Simulation summary

We ran r²SCAN on the CoFe4V(213) surface [P4/mmm] and found that its surface formation energy is 2.80 J/m^2. We ran r2SCAN+rVV10 on the O3RhTm(111) surface [Pnma] (remark: may be polar) and found that its surface formation energy is 2.34 J/m^2. We ran r²SCAN on the CaCo2Ge2(105) surface [I4/mmm] and found that its surface formation energy is 1.22 J/m^2. We ran r²SCAN on the (11-1) surface of Cu2HgGeTeSe3 [Cm] and found that its surface formation energy is 0.37 J/m^2.